Tl4SeI2 [Cmce], (001)-oriented surface | r2SCAN+rVV10 (remark: perhaps lowered by a distortion) | γ_surf: 0.19 J m⁻²
PaPd2Sn intermetallic [Fm-3m], (211)-oriented surface | r²SCAN | γ_surf: 1.26 J m⁻²
TlKSiSe3 [C2/m], (010)-oriented surface | r²SCAN | γ_surf: 0.13 J m⁻²
AgBi5S8 [C2/m], (20-3) surface | r²SCAN | γ_surf: 0.34 J m⁻²